DFT results

| crystal | space group | observed | theory | result |
|---|---|---|---|---|
| ZnGe2P2 | I41/amd | - | r2SCAN | enthalpy of formation -0.18 eV atom⁻¹ |
| W2TcIr | Pmm2 | - | r2SCAN | computed energy band gap 0.00 eV |
| K2HfI6 | I4/m | - | vdW-DF-cx | density 4.70 g/cm3; energy above the lowest-energy combination of other phases 9 meV/atom |
| Mg2MnH7 | C2/c | - | PBE | volume 7.4 Å³/atom |
| CoFeF6 | Imma | - | r2SCAN+U | largest altermagnetic splitting between spin-up and spin-down bands 0.28 eV; mean altermagnetic band splitting 0.050 eV; energy of the lowest non-altermagnetic order relative to the lowest altermagnetic order 1.6 meV per magnetic atom |
| monoclinic double perovskite La2MnFeO6 | - | - | r2SCAN | magnetic moment per atom 0.00 μB per atom |
| Ba3RhSe5 | P63/mcm | - | r2SCAN | computed energy band gap 0.00 eV |
| Mn5Fe2S8 | P-4 | - | r2SCAN+rVV10 | density 3.43 g/cm3; energy above the lowest-energy combination of other phases 39 meV/atom; E_coh 4.34 eV atom⁻¹ |
| MnO2 | P-3 | MnO2 (pyrolusite, P42/mnm): density 5.233 g/cm³ | r2SCAN+U | density 4.93 g/cm3 |
| UMn2P2 | I4/mmm | - | PBE | computed energy band gap 0.00 eV |
| CsH | P6/mmm | CsH (Fm-3m): band gap 4.4 eV (at zero pressure) | HSE06 | computed lowest direct bandgap 1.77 eV |
| RbPbCl2F | Amm2 | - | HSE06 | enthalpy of formation -1.90 eV atom⁻¹ |